* monoclinic HfO2 (P21/c), Sc on Hf's site next to interstitial Li, charge +1, spin 1/2, about C1 symmetry, nucleus: Sc with 7 O at 2.04 to 2.27 Å and 1 Li at 2.43 Å, part of the defect, 2.19 Å from the atom with the most spin: HSE (remark: transition-metal guests' couplings missed their lab check) smallest-magnitude principal value of the ⁴⁵Sc hyperfine tensor -8.71 MHz, ⁴⁵Sc A-tensor principal component of intermediate magnitude -10.1 MHz, largest-magnitude principal value of the ⁴⁵Sc hyperfine tensor -10.5 MHz, ⁴⁵Sc contact hyperfine coupling due to core spin polarization 1.57 MHz